Calculated properties

Within r2SCAN with spin–orbit coupling, MnTaTe4 (manganese tantalum telluride) (C2/m, #12) is found to have an orbital moments (spins along [401], Mn) of 0.053 μB, an orbital moments (spins along [401], Ta) of -0.047 μB and an orbital moments (spins along b, Mn) of 0.050 μB.

Within r2SCAN with HSE06 band edges, Cl on O's site in K2Pb(SO4)2 (R-3m) (site 6c at 0 0 0.33) is found to have a unpaired electrons (charge +1) of 0.00, a unpaired electrons (charge 0) of 1 and a unpaired electrons (charge -1) of 0.00.

Within r2SCAN meta-GGA, V2RuIr (P21/m) is found to have an elastic constant (C46) of -18.5 GPa.

V(In) in ordered In0.25Al0.75As (P-43m, #215) was studied in HSE06 hybrid DFT, where its transition level above valence band (-1/-2) equals 0.98 eV, its transition level below conduction band (-1/-2) equals 1.19 eV, its transition level above valence band (-2/-3) equals 1.36 eV and its transition level below conduction band (-2/-3) equals 0.82 eV.

Cr3GaN (chromium gallium nitride) (P-4m2, #115) was studied in r2SCAN meta-GGA, where its Neel temperature equals 528 K, its mean field temperature equals 1240 K, its magnon bandwidth equals 330 meV and its fastest magnon speed equals 39 km/s.

Within r2SCAN+rVV10, ordered Ga0.5Al0.5Sb0.5As0.5 (R3m, #160) is found to have a rms displacement along one axis at 0 K (Ga) of 0.045 Å, a rms displacement along one axis at 0 K (Al) of 0.053 Å, a rms displacement along one axis at 0 K (Sb) of 0.040 Å and a rms displacement along one axis at 0 K (As) of 0.042 Å.

Cd(0001) on TaSi2(11−21) (C40 structure) was studied in r2SCAN+rVV10, where its work of adhesion (at most twice the metal's surface energy) equals 1.02 J/m².

Within r2SCAN meta-GGA, Ti2RhAu intermetallic (P4/mmm, #123) is found to have a Neel temperature of 170 K, a Curie Weiss temperature of 195 K and a fastest magnon speed of 18 km/s.

Al(i) in Si was studied in HSE06 hybrid DFT (remark: further charges may be stable), where its zero phonon line (electron capture at charge +2) equals 0.94 eV, its relaxation energy (electron capture at charge +2) equals 0.03 eV, its emission peak if radiative (electron capture at charge +2) equals 0.91 eV and its emission width at 300 K (electron capture at charge +2) equals 0.09 eV.

Within r2SCAN with spin–orbit coupling, Co3Se4 (cobalt selenide) (C2/m, #12) is found to have a magnetic anisotropy constant of 0.19 MJ/m³ and a magnetic anisotropy energy of 0.14 meV per magnetic atom.

Electrons in KMgBi (P4/nmm) was studied in r2SCAN with spin–orbit coupling (remark: The undoped crystal's own electrons and holes change the coefficient by 10 μV/K or more up to 10¹⁸ per cm³ at 900 K, and the second set's often at heavier doping and lower temperature too. Those values hang on the gap, and on giving electrons and holes the same relaxation time. r2SCAN usually makes a gap too narrow. HSE06 gives these bands a gap of 0.46 eV), where its highest power factor over relaxation time (with a coefficient of at least 100 microvolt per K, 600 K) equals 3.0 ×10¹⁰ W/(m K² s).

SrMn(PO4)2 (P-3, #147) was studied in r2SCAN with spin–orbit coupling, where its magnetic anisotropy constant equals 0.0082 MJ/m³ and its magnetic anisotropy energy equals 0.0073 meV per magnetic atom.

RhIr2Sn4 intermetallic (R-3m, #166) was studied in r2SCAN meta-GGA, where its field gradient Vzz (Ir) equals -22.9 ×10²¹ V/m², its field gradient's asymmetry (Ir) equals 0.00, its quadrupole coupling size (Ir) equals 451 MHz and its highest NQR line (Ir) equals 226 MHz.

Within r2SCAN shifted to the HSE06 gap, CrGeOS (P1, #1) is found to have a refractive index at long wavelengths of 2.84, an electronic permittivity of 8.13, a refractive index at 589 nm of 2.64, a birefringence at long wavelengths of 0.675, a birefringence at 589 nm of 0.592 and an onset of direct absorption at 1 per μm of 1.74 eV.

K(i) in baddeleyite (ZrO2) (at the defect's most favorable μ limit) was studied in r2SCAN with HSE06 band edges (remark: further charges may be stable), where its formation energy with Fermi level in mid gap equals 3.73 eV.

CaFe2B6 (calcium iron boride) (Immm, #71) was studied in r2SCAN with spin–orbit coupling, where its orbital moments (spins along [0 −0.69 1], Fe) equals 0.016 μB and its orbital moments (spins along a, Fe) equals 0.024 μB.

The 197Au Mössbauer parameters of SrMgAuZn2 intermetallic (Imm2, #44) was studied in r2SCAN meta-GGA, where its quadrupole splitting (Au) equals -1.80 mm/s, its field gradient Vzz (Au) equals -15.7 ×10²¹ V/m² and its field gradient's asymmetry (Au) equals 0.72.

Within r2SCAN meta-GGA, CuAuZn4 (C2/m) is found to have a quadrupole coupling size (Au) of 40.4 MHz and a highest NQR line (Au) of 21.6 MHz.

CaFeCoGe2 (calcium iron cobalt germanide) (I-4m2, #119) was studied in r2SCAN with spin–orbit coupling, where its orbital moments (spins along c, Fe) equals 0.051 μB and its orbital moments (spins along a, Fe) equals 0.070 μB.

Mg on Ba's site in Ba2MgSi2O7 (P-421m) was studied in r2SCAN with HSE06 band edges, where its transition level below conduction band (0/-1) equals 0.29 eV.

Interstitial H in IrSbAs (P21/c) was studied in DD-RSH-CAM, where its transition level above valence band (+1/-1) equals 0.93 eV and its transition level below conduction band (+1/-1) equals 0.16 eV.

La5Co2Ni intermetallic (I4/mcm, #140) was studied in r2SCAN meta-GGA, where its Neel temperature equals 455 K, its magnon bandwidth equals 754 meV and its fastest magnon speed equals 79 km/s.

MgMnIr2 intermetallic (P4/mmm, #123) was studied in r2SCAN with spin–orbit coupling, where its magnetic anisotropy constant equals 2.40 MJ/m³ and its magnetic anisotropy energy equals 0.84 meV per magnetic atom.

Within r2SCAN with spin–orbit coupling, NbMnB4 (P6/mmm) is found to have an orbital moments (spins along c, Mn) of 0.013 μB and an orbital moments (spins along a, Mn) of 0.001 μB.

Sm2Pd2Cd intermetallic (P4/mbm, #127) was studied in r2SCAN meta-GGA, where its energy of formation equals -0.8 eV/atom.

A vanadium-on-Cu antisite defect in ilmenite-type CuVO3 (R-3, #148) was studied in r2SCAN with HSE06 band edges (remark: further charges may be stable), where its transition level above valence band (+4/+2) equals 0.54 eV, its transition level below conduction band (+4/+2) equals 0.91 eV, its transition level above valence band (+2/+1) equals 0.99 eV, its transition level below conduction band (+2/+1) equals 0.47 eV, its transition level above valence band (+1/0) equals 1.10 eV and its transition level below conduction band (+1/0) equals 0.35 eV.

Within r2SCAN meta-GGA, Sc2Mn3Ru intermetallic (C2/m, #12) is found to have an energy above hull of 3 meV/atom.

Within r2SCAN with spin–orbit coupling, orthorhombic SiP (Cmc21) is found to have a undoped conductivity over relaxation time (600 K) of 1e-05 ×10¹⁸ per Ω m s.

Co4Zn3 intermetallic (I4/mmm, #139) was studied in r2SCAN with spin–orbit coupling, where its magnetic anisotropy constant equals 0.68 MJ/m³, its magnetic anisotropy energy equals 0.088 meV per magnetic atom, its magnetic anisotropy field equals 1.8 T, its magnetic hardness parameter equals 0.99 and its bound on the energy product equals 173 kJ/m³.

Zr6FeZn intermetallic (I4/mmm, #139) was studied in r2SCAN with spin–orbit coupling, where its magnetic anisotropy constant equals 0.046 MJ/m³ and its magnetic anisotropy energy equals 0.047 meV per magnetic atom.

Within r2SCAN meta-GGA, AgHfO(PO4) (C2/c, #15) is found to have a rms displacement along one axis at 298 K (Ag) of 0.178 Å, a rms displacement along one axis at 298 K (Hf) of 0.076 Å, a rms displacement along one axis at 298 K (P) of 0.073 Å and a rms displacement along one axis at 298 K (O) of 0.100 Å.

Within r2SCAN meta-GGA, KAu4Sn2 intermetallic (I-4c2, #120) is found to have a quadrupole coupling size (Au) of 204 MHz and a highest NQR line (Au) of 113 MHz.